hybrid DFT (HSE06) gives KAgHgS2 (space group C2/m) (biaxial ε∥ = -1.5%, (010) plane) a largest Hg–ligand distance in the first coordination shell of 2.543 angstrom and an εzz (z normal to the (010) plane) of 0.745 %. DFT (r2SCAN) predicts that Ag2HgSnSe4 (space group Pmn2_1) (-2% [001] uniaxial strain) has a largest Hg–ligand distance in the first coordination shell of 2.713 angstrom and an average Poisson strain of 0.715 %. DFT (r2SCAN) gives Cd2HgZnS4 (space group Pm) (+1.5% biaxial strain in the (001) plane) a largest Hg–ligand distance in the first coordination shell of 2.571 angstrom and an εzz (z normal to the (001) plane) of -1.643 %. hybrid DFT (HSE06) predicts that Sr2HgAsSb (space group Cmc21) has a largest Hg–ligand distance in the first coordination shell of 3.006 angstrom. r2SCAN+D3(BJ) gives C16H10HgN4O2 (space group P-1) a largest Hg–ligand distance in the first coordination shell of 2.054 angstrom. r2SCAN+D3(BJ) predicts that C2H6Hg2O6S2 (space group C2/c) (under 3 GPa pressure) has a largest Hg–ligand distance in the first coordination shell of 2.254 angstrom and a volume strain εV of -10.02 %. DFT (r2SCAN) predicts that Hg3BiI3 (space group Pm) (-1.5% [010] uniaxial strain) has a largest Hg–ligand distance in the first coordination shell of 3.189 angstrom and an average Poisson strain of 0.636 %. DFT-PBEsol gives NaHgSe (space group C2/m) (+2% [001] uniaxial strain) a largest Hg–ligand distance in the first coordination shell of 2.612 angstrom and an average Poisson strain of -0.503 %. DFT (r2SCAN) predicts that HgTl2PbBr4 (space group C2/m) (biaxial ε∥ = -0.5%, (100) plane) has a largest Hg–ligand distance in the first coordination shell of 3.838 angstrom and an εzz (z normal to the (100) plane) of 0.798 %. r2SCAN+D3(BJ) gives Hg3Bi2S2Cl8 (space group C2/m) (biaxial ε∥ = -0.8%, (100) plane) a largest Hg–ligand distance in the first coordination shell of 2.412 angstrom and an εzz (z normal to the (100) plane) of 0.692 %.